Zr2TiIr2RhIn3 [Amm2] by PET-MAD-S 1.6 (machine-learned potential) => polycrystalline shear wave velocity 2.287 km s⁻¹, elastic-constant Debye temperature TD 290.2 K
Sc4ZrNi5 [P4/mmm], (110) surface, 6.6 Å film by DFT-HSE06 => average DOS within approximately ±0.2 eV of the Fermi level 0.500 states/eV per atom
La6GeP2Te3 [P-1], neutral Ge-on-P antisite, 36-atom cell by N12 => average DOS within approximately ±0.4 eV of the Fermi level 0.510 states/eV per atom
FePd7 [Fm-3m], neutral Pd vacancy (next to 2 Fe and 10 Pd), 32-atom cell, Fe-rich by N12 (remark: doubtful: it includes the strain energy of another functional's geometry) => ΔEf 1.72 eV